a-Al–Si–Y–Ti–O–N (16.9 at.% Al, 14.5 at.% Si, 6 at.% Y, 2.8 at.% Ti, 41.2 at.% O and 18.5 at.% N) | DFT-HSE06 (remark: a learned potential made the glass) | computed gap with tail states 3.648 eV
a-Si–Al–O (20.8 at.% Si, 15.1 at.% Al and 64.2 at.% O) | DFT-HSE06 (remark: a learned potential made the glass) | computed gap with tail states 5.762 eV
a-Si–Y–Al–O (21.1 at.% Si, 12.2 at.% Y, 2.5 at.% Al and 64.2 at.% O) | DFT-HSE06 (remark: a learned potential made the glass) | computed gap with tail states 5.859 eV
a-Si–Y–O (27.6 at.% Si, 6.9 at.% Y and 65.5 at.% O) | DFT-HSE06 (remark: a learned potential made the glass) | computed gap with tail states 5.889 eV
a-Si–Ti–O–N (33.3 at.% Si, 1.8 at.% Ti, 54.5 at.% O and 10.4 at.% N) | DFT-HSE06 (remark: a learned potential made the glass) | computed gap with tail states 3.955 eV
amorphous Si50Mg28Sc22 oxynitride with 17% N | DFT-HSE06 (remark: a learned potential made the glass) | computed gap with tail states 4.330 eV
a-Si–Ta–O (29.9 at.% Si, 3 at.% Ta and 67.2 at.% O) | DFT-HSE06 (remark: a learned potential made the glass) | computed gap with tail states 5.725 eV
a-Si–Al–O–N (30.1 at.% Si, 8 at.% Al, 41.5 at.% O and 20.4 at.% N) | DFT-HSE06 (remark: a learned potential made the glass) | computed gap with tail states 4.812 eV